DFT results

[GGA-PBE] PdPt₃Si₄ (space group Pm), point defect V_Pd (q = 0), 32-atom simulation cell, with respect to the elemental phases: formation energy = 1.63 eV
[GGA-PBE] AlInAsSb (space group R3m), point defect In_Sb (q = 0), 28-atom simulation cell, with respect to the elemental phases: formation energy = 1.24 eV
[MACE-MPA-0 (machine-learned potential)] AlSb (space group P3m1), point defect V_Sb (q = 0), -0.75% biaxial (0001) strain, 36-atom supercell, Al-rich conditions: formation energy = 2.41 eV
[GGA-PBEsol] Ag₅O₆I (space group R-3c), point defect I_Ag (q = 0) (6-fold site), 24-atom simulation cell, with respect to the elemental phases: formation energy = 0.38 eV